According to rev-vdW-DF2, the band of the O-H stretch of hydrogen-bonded OH bonded to Si (one mode per cell) at the reacting site after the step O-HfI3* + H2S → O-HfI2(SH)* + HI (earlier: HfI4 binds at O-H and loses I as HI) on alpha-cristobalite SiO₂ (101) surface carrying 4.9 × 10¹⁴ single silanols/cm² (1.6 nm² per periodic cell) (remark: the product may have lower forms) has a mean bond length ⟨r⟩ of the stretching bonds of 0.992 Å.